{"formula": "Cl-adsorbed Si(111) (θ = 10.4 Cl/nm², clean starting surface: 2×2 with adatoms and rest atoms)", "case": "1.53 nm² cell", "xc": "r2SCAN+rVV10", "remark": "a rebuilt layer, which a real surface needn't reach; from a provisional projection", "mean ICOHP per Cl-Si bond, added Cl with 1 Si neighbors [eV]": -7.16, "average Cl–Si ICOBI of added Cl atoms coordinated to 1 Si": 0.90}
{"formula": "initially bare 4H-SiC(11-20), after adsorbing 7.5 HCl per nm²", "case": "1.07 nm² cell", "xc": "r2SCAN+rVV10", "remark": "from a provisional projection", "mean ICOHP per Cl-Si bond, added Cl with 1 Si neighbors [eV]": -7.39, "average Cl–Si ICOBI of added Cl atoms coordinated to 1 Si": 0.86}
{"formula": "β-Si3N4(10-10) with 4.5 NH2 and 4.5 NH per nm², after replacing 3.0 NH2 per nm² by Cl", "case": "1.32 nm² cell", "xc": "r2SCAN+rVV10", "remark": "from a provisional projection", "mean ICOHP per Cl-Si bond, added Cl with 1 Si neighbors [eV]": -7.29, "average Cl–Si ICOBI of added Cl atoms coordinated to 1 Si": 0.82}